DFT results

Calculations on a surface Mo atom (bonded to 10 Mo, and to N and Ti of the adsorbate; 0.2 Å above the adsorbate-free surface's top heavy atom) beside intact adsorbed Ti(NMe2)4 on uncovered (110) face of molybdenum (adsorption density 0.89 nm⁻²) with RPBE ΔSCF on r2SCAN+rVV10 geometries (remark: its lab check passed, but had no case like this) yield a core-level Mo 3d5/2 binding energy (from the Fermi level, calibrated to one measured line) of 227.72 eV and a core-level Mo 3d5/2 binding-energy shift (relative to the substrate's own line) of -0.18 eV.